1. melt-quenched amorphous InGaZnO4 (quench rate 3 K/ps), O atom (bonded to 1 In, 1 Ga and 2 Zn; 2.88 Å from the defect) at interstitial H (charge -1; as H on metal; nearest metals In at 1.7 Å, Zn at 2.5 Å, Ga at 2.7 Å, Ga at 2.7 Å and Ga at 3.6 Å): DFT (r2SCAN) (remark: such values missed their lab check; a learned potential made the glass; usually not the lowest form at this charge; includes a lasting rearrangement of the glass) nuclear quadrupole coupling constant C_Q of ¹⁷O 2.92 MHz, quadrupole asymmetry parameter η 0.69